{"compound": "the Σ7 (111) twist grain boundary in fluorite NiSi2", "method": "r2SCAN meta-GGA", "d_min(Ni-Ni) [Å]": 3.61, "minimum Ni-Si distance [Å]": 2.19, "d_min(Si-Si) [Å]": 2.33}
{"compound": "NiAl (nickel monoaluminide)", "space_group": "Pm-3m, no. 221", "system": "in tension along [100], other stresses relaxed", "method": "r2SCAN meta-GGA", "remark": "past the first instability in r2SCAN", "min. Ni-Ni distance at max. stress (neighbors defined at zero strain) [Å]": 2.53, "maximum Ni-Ni distance at maximum stress among pairs that are neighbors at zero strain [Å]": 4.58, "min. Al-Al distance at max. stress (neighbors defined at zero strain) [Å]": 2.53, "maximum Al-Al distance at maximum stress among pairs that are neighbors at zero strain [Å]": 4.58, "smallest nickel–aluminum separation at maximum stress between atoms that were neighbours at zero strain [Å]": 2.9, "maximum Ni–Al bond length at peak stress (bonds as defined in the unstrained crystal) [Å]": 2.90}
{"compound": "NiSi (nickel monosilicide)", "space_group": "Pnma, no. 62", "system": "MnP-type structure, axes b < a < c, in compression along [100], other stresses relaxed", "method": "r2SCAN meta-GGA", "min. Ni-Ni distance at max. stress (neighbors defined at zero strain) [Å]": 2.31, "maximum Ni-Ni distance at maximum stress among pairs that are neighbors at zero strain [Å]": 2.91, "smallest nickel–silicon separation at maximum stress between atoms that were neighbours at zero strain [Å]": 2.26, "maximum Ni–Si bond length at peak stress (bonds as defined in the unstrained crystal) [Å]": 2.38, "min. Si-Si distance at max. stress (neighbors defined at zero strain) [Å]": 2.65, "maximum Si-Si distance at maximum stress among pairs that are neighbors at zero strain [Å]": 2.65}